Within transition-state theory with Eckart tunneling on r2SCAN-D4//ωB97X-D3(BJ), the gas-phase reaction MoO2Br2 + Si(NH2)(OSiH3)3 → MoO2(NHSi(OSiH3)3)Br + HBr (second reactant: a molecular model of an amino group on oxide; surface modeled: silicon oxynitride) (remark: not checked against measurements; another of the model's groups binds in the highest saddle, which may lie too low) is found to have a log10 of the rate constant in cm³ molecule⁻¹ s⁻¹ (100 °C, high-pressure limit) of -23.6, a log10 of the rate constant in cm³ molecule⁻¹ s⁻¹ (200 °C, high-pressure limit) of -22.4, a log10 of the rate constant in cm³ molecule⁻¹ s⁻¹ (300 °C, high-pressure limit) of -21.5 and a log10 of the rate constant in cm³ molecule⁻¹ s⁻¹ (400 °C, high-pressure limit) of -20.9. Within ωB97X-D3(BJ), gaseous IrCl3⁻ (doublet, anion of: iridium trichloride) (remark: a ground state's spin is unsure) is found to have a zero-point energy of 0.085 eV. Within harmonic transition-state theory on RPBE//rev-vdW-DF2, the reaction Ru(EtCp)2* → Ru(cyclo[C(CHCH3)CHCHCHCH])(EtCp)* + H* on Ru(0001) precovered with 10.1 H per nm² (in-plane cell area 1.59 nm²) (remark: the search may have missed a lower arrangement of the layer; may be too fast, as any rise to the separated fragments isn't counted; the reactant is unbound in this method, so this means little) is found to have a log10 of the forward rate constant in s⁻¹ (200 °C) of 5.4, a log10 of the forward rate constant in s⁻¹ (300 °C) of 6.8 and a log10 of the forward rate constant in s⁻¹ (400 °C) of 7.7. The reaction Al-O + HF → Al-F + H-O of one molecule with one Al-O bond in amorphous Al2O3 (at one 1.74 Å bond picked as typical, with the attacked Al bonded to 4 O, and the leaving O to 3 Al at angles of 114° and 116° to the bond) was studied in rev-vdW-DF2 on r2SCAN+rVV10 geometries (remark: the same calculation in r2SCAN+rVV10 missed its lab check on reaction energies; a learned potential made the glass; other bonds change too; the search is unsure in glasses with a metal; the molecule splits at another bond first; the attacked bond doesn't fully break), where its reaction energy (from the free gas and the empty glass, negative if favourable) equals 0.66 eV. A complex of a substitutional As dopant and a substitutional Al dopant in cubic diamond (C) (energetically preferred configuration in each charge state) was studied in HSE06 hybrid DFT (remark: the pair may not be bound), where its transition level above the valence band top at a hydrostatic volume change of -1.5% (+1/0) equals 1.187 eV, its transition level above the valence band top at a hydrostatic volume change of +1.5% (+1/0) equals 1.057 eV, its transition level above the valence band top at -2% biaxial strain in the (001) plane in the most favourable orientation (+1/0) equals 1.145 eV, its transition level above the valence band top at +2% biaxial strain in the (001) plane in the most favourable orientation (+1/0) equals 0.738 eV, its transition level above the valence band top at -1% strain under uniaxial stress along [110] in the most favourable orientation (+1/0) equals 1.172 eV and its transition level above the valence band top at +1% strain under uniaxial stress along [110] in the most favourable orientation (+1/0) equals 1.079 eV. Within ωB97M-V//r2SCAN+rVV10, pyridine adsorbed on bare Si(100), with buckled dimers (p(2×2)) (intact molecule, surface coverage 0.85 nm^-2) (remark: the same calculation in r2SCAN+rVV10 missed its lab check) is found to have an adsorption energy (negative if bound) of -2.04 eV. the surface reaction RhCl(CO)2(ads) + H(ads) → Rh(CO)2(ads) + HCl(ads) on the Si-terminated (011) surface of MnP-type RhSi (lattice parameters b < a < c) was studied in r2SCAN+rVV10//rev-vdW-DF2 (remark: this method puts whole depositions too far uphill), where its reaction energy (each species adsorbed separately) equals 0.82 eV. Within r2SCAN meta-GGA, an O atom (bonded to 4 In and 1 Ga; 3.43 Å from the defect) at interstitial H (charge +1; as a hydroxyl; nearest metals In at 2.6 Å, In at 2.7 Å, In at 2.8 Å, Ga at 2.9 Å and In at 3.5 Å) in amorphous In-Ga mixed oxide with a molar In-to-Ga ratio of 3:1 (remark: not checked against measurements; a learned potential made the glass; without the cell's charged background, about 0.2 eV higher per unit of positive charge; with the core hole its sign may differ) is found to have an initial-state O 1s binding-energy shift (relative to its element's mean in the defect-free film) of 0.10 eV and an initial-state O 1s binding-energy shift (relative to the same atom without the defect) of 0.05 eV. the loss of Cl⁻ from GaCl(PH3) on gas-phase electron attachment to leave neutral Ga(PH3) was studied in ωB97M-V//ωB97X-D3(BJ) (remark: not checked against measurements), where its thermochemical threshold energy at 0 K equals 1.15 eV. Within r2SCAN-D4//ωB97X-D3(BJ), the gas-phase dissociation Ge(hmds) → Ge + hmds (hmds: bis(trimethylsilyl)amido) (remark: not checked against measurements; an atom's spin-orbit lowering may be too small) is found to have a bond dissociation energy at 0 K of 3.67 eV. Within optB88-vdW on rev-vdW-DF2 geometries, an ordered monolayer of the alkyne C8H6 (R-C≡CH → RCC* + ½ H2, R = phenyl) on pristine W(110) (grafting density 3.54 molecules/nm², 1 per simulation cell) (remark: this kind of calculation missed its lab check; such changes were mostly too negative; noisy by about 0.05 eV) is found to have a change in work function on coating of -0.93 eV. Within transition-state theory on ωB97M-V//r2SCAN+rVV10, the reaction O-[C3H9Si]* + MoOF4 → O-MoOF3* + [C3H9Si]F at a full inhibitor layer of (dimethylamino)trimethylsilane (bound by SiMe3(NMe2) + H* → SiC3H9* + C2H7N; 2.8 per nm²), less one molecule per cell, on amorphous SiO2 with 4.1 OH per nm² (1.45 nm² cell, gas at 10 Pa) (remark: not checked against measurements; one patch of a glass that a learned potential made; the slab has a lower form; with estimated vibrations) is found to have a log10 of the net rate per site in s⁻¹, ignoring competing reactions (250 °C) of -7.3, a log10 of the net rate per site in s⁻¹, ignoring competing reactions (400 °C) of -5.6 and a log10 of the net rate per site in s⁻¹, ignoring competing reactions (550 °C) of -4.6. Within r2SCAN + transition-state theory, O-site vacancy in amorphous quaternary In–Ga–Zn–O, In:Ga:Zn = 1:1:4 (independent structural model 4 with 156 atoms) (remark: a learned potential made the glass; not checked against measurements) is found to have an activation energy of the defect's diffusivity (charge +2, 100 to 400 °C) of 1.48 eV and a log10 of the diffusivity's Arrhenius prefactor in cm²/s (charge +2, 100 to 400 °C) of -0.4. Within r2SCAN with semicore states, a Zn atom (bonded to 4 O at 1.88 to 2.11 Å) in low-density amorphous structure of InGaZnO4 at 5.53 grams per cubic centimetre (non-defective cell, melt-quench realization 5) (remark: such values missed their lab check; a learned potential made the glass) is found to have a quadrupole coupling C_Q of ⁶⁷Zn of -29.4 MHz. Within r2SCAN+rVV10, the reaction BH3(g) → BH2* + H* (dissociative adsorption; BH2 goes to the Ge atom and H to the Sn atom) at neighbouring atoms of two dimers in one row (bare Ge and bare Sn) on clean Ge(001) 2×1 (A = 2.56 nm² per surface cell) is found to have a zero-point correction to the activation barrier (from the adsorbed state) of -0.09 eV, a zero-point correction to the transition-state energy (relative to the separated reactants) of -0.01 eV, a zero-point correction to the adsorption energy before reaction of 0.08 eV and a zero-point correction to the reaction energy (from the separated reactants to the product) of 0.04 eV. Within r2SCAN+rVV10, a 180° domain wall on the (010) plane of Pca2_1 ZrO2 (+1% biaxial strain orthogonal to the polarization axis, tetragonal pattern maintained and polar layers in register) is found to have a mean bond length of Zr (inside a domain) of 2.170 Å, a mean bond length of Zr (at the wall) of 2.189 Å and a mean bond length of Zr (at the moving wall's transition state) of 2.193 Å. Within B2GP-PLYP-D3(BJ)//ωB97X-D3(BJ), the gas-phase DEA reaction AsOCl + e⁻ → AsCl⁻ + O (remark: not checked against measurements) is found to have a thermochemical threshold energy at 0 K of 3.96 eV. Within HSE06 on r2SCAN+rVV10 geometries, a freestanding (111)-oriented HfO2 thin film 2 cation layers thick, cut from the ferroelectric orthorhombic Pca2_1 phase (polar axis [001], H2O-covered surfaces (4 H2O/45 Å² each)) (remark: not checked against measurements) is found to have an energy of the crystal that it was cut from relative to the bulk monoclinic (P21/c) phase of 72.4 meV per cation. the gas-phase dissociative electron attachment e⁻ + SiMe(NH2) → SiMe⁻ + NH2 was studied in CCSD(T)//ωB97X-D3(BJ) (remark: not checked against measurements), where its thermochemical threshold energy at 0 K equals 3.67 eV. Within optB88-vdW//rev-vdW-DF2, MoO2Cl2* + Al* -> MoO2Cl* + AlCl* on Mo (321) (remark: this method puts whole depositions too far uphill) is found to have a reaction energy (each species adsorbed separately) of -0.19 eV. an isolated pair of neutral V and Y atoms (lowest electronic state found, spin-unrestricted) was studied in scalar-relativistic LDA (remark: unlike r2SCAN's), where its net number of unpaired spins (1.2 Å apart) equals 2, its net number of unpaired spins (1.3 Å apart) equals 2, its net number of unpaired spins (1.4 Å apart) equals 2, its net number of unpaired spins (1.5 Å apart) equals 2 and its net number of unpaired spins (1.6 Å apart) equals 2. Within PBEsol + Boltzmann transport with a constant mean free path, AlNi4Zr5 (P4/m, #83) (at the r2SCAN equilibrium geometry) (remark: the same calculation in r2SCAN missed its lab check) is found to have an ordinary weak-field Hall coefficient at 295 K (negative if electron-like) (field along a) of 4.45 ×10⁻¹⁰ m³/C, an ordinary weak-field Hall coefficient at 295 K (negative if electron-like) (field along c) of 1.92 ×10⁻¹⁰ m³/C and an ordinary weak-field Hall coefficient at 295 K (negative if electron-like) (averaged over directions) of 3.60 ×10⁻¹⁰ m³/C. The reaction Si-Si + HF → Si-F + H-Si of one molecule with one Si-Si bond in a-SiO_x with x = 1.75 (simulation cell: Si40O70) (avg. over 3 typical bond sites) was studied in rev-vdW-DF2 on r2SCAN+rVV10 geometries (remark: the same calculation in r2SCAN+rVV10 missed its lab check on reaction energies; the glass is a bond-switching model; many such bonds gave no path), where its reaction energy (from the free gas and the empty glass, negative if favourable) equals -0.68 eV. the aqueous cleavage of the In-O bond of [In(OH)3-OSi(OH)3]⁻ (a cluster model of a silicate of In) by H2O2 (keeping its O-O bond) (3 additional explicit waters, etchant concentration 1 mol/L, via initial coordination of the entering group to the metal) was studied in PBE0-D3(BJ)/SMD//B3LYP-D4 (remark: this method missed its lab check; the metal has fewer neighbors than in many solids, so may react far more easily than its film; the metal may hold too few waters; ωB97M-V's barriers on metals are below measured ones; forms with a further bridge, which can be much lower, were left out), where its Gibbs energy barrier at 25 °C (largest rise from the reactants or any minimum reached first) equals 36.6 kJ/mol and its log10 of the Eyring rate per bond in s⁻¹ (25 °C, 1 mol/L of etchant) equals 6.4. the HCHO adsorption complex on fully NH-terminated TiN(111), the NH sitting in the following N layer positions (intact molecule, surface coverage 1.08 nm^-2) was studied in r2SCAN+rVV10 (remark: an idealized termination), where its deformation energy of the surface equals 0.02 eV, its deformation energy of the adsorbate equals 0.00 eV, its interaction energy of the deformed adsorbate and surface equals -0.28 eV, its nonlocal dispersion term of the adsorption energy equals -0.13 eV, its zero-point energy change on adsorption equals 0.02 eV and its highest harmonic wavenumber of the adsorbate equals 2916 cm-1. a C dangling bond back-bonded to three Si atoms near the interface of SiO2 on the polar (0001) and (000-1) faces of 4H-SiC (0.8 Å into the 4H-SiC from interface 2, the C face, (000-1), of 4H-SiC against SiO2, total charge +1, reaction: C-H + H on an anion → bare C + H2) was studied in HSE06 + transition-state theory with a kT/h prefactor (remark: one path at one site in one model; this method missed its lab check), where its log10 of the zero-point-corrected forward rate per second (at 125 °C) equals -33.8, its log10 of the zero-point-corrected forward rate per second (at 400 °C) equals -14.5, its log10 of the zero-point-corrected reverse rate per second (at 125 °C) equals 7.0 and its log10 of the zero-point-corrected reverse rate per second (at 400 °C) equals 9.6. Ca-substituted polar orthorhombic HfO2 with Ca on 3.12% of cation sites and 1.56% of the O sites vacant to compensate it ((001) epitaxial film, +3% biaxial strain, alloy modeled by one Hf31CaO63 SQS) was studied in r2SCAN+rVV10, where its mean Born effective charge of Ca equals 2.53 e, its mean Born effective charge of Hf equals 5.16 e and its mean Born effective charge of O equals -2.58 e. Within B2GP-PLYP-D3(BJ)//ωB97X-D3(BJ), the gas-phase dissociative electron attachment e⁻ + WOF4(OMe2) → WOF4⁻ + Me2O (remark: not checked against measurements) is found to have a thermochemical threshold energy at 0 K of -1.31 eV. Within LDA on r2SCAN geometries, the coherent twin boundary with (111) as the twin plane in SZn (F-43m, #216) (rotation twin, with 2×10²⁰ mobile holes per cubic centimetre) (remark: not checked against measurements) is found to have a fault energy of 7.8 mJ/m². the aqueous oxidation of the Si-Si bond of SiH-Si across the dimer of a nine-atom cage cut from Si(100) and capped with H (a cluster model of silicon) by H2O2 (1 M etchant, +3 explicit H2O, multi-step oxidation) was studied in PBE0-D3(BJ)/SMD//B3LYP-D4 (remark: this method missed its lab check), where its Gibbs energy barrier at 25 °C (largest rise from the reactants or any minimum reached first) equals 113.5 kJ/mol and its log10 of the Eyring rate per bond in s⁻¹ (25 °C, 1 mol/L of etchant) equals -7.1. electron-impact ion-pair formation of Sc⁺ and I⁻ from gas-phase ScI was studied in CCSD(T)//ωB97X-D3(BJ) (remark: not checked against measurements; a ground state's spin is unsure), where its thermochemical threshold energy at 0 K equals 6.47 eV. Within DFT (PBEsol), interstitial Li in rutile O2Sn (P4_2/mnm, #136) (in the most stable geometry along its diffusion pathway) (remark: not checked against measurements) is found to have a lowest principal value of the elastic dipole (positive if it expands the crystal) (charge +1, Fermi level at the valence band top) of 2.1 eV, a middle principal value of the elastic dipole (positive if it expands the crystal) (charge +1, Fermi level at the valence band top) of 5.7 eV and a highest principal value of the elastic dipole (positive if it expands the crystal) (charge +1, Fermi level at the valence band top) of 5.7 eV.